Calculated properties

Sc6Rh16Si7 (Fm-3m) / r2SCAN / volume: 14.7 Å³ per atom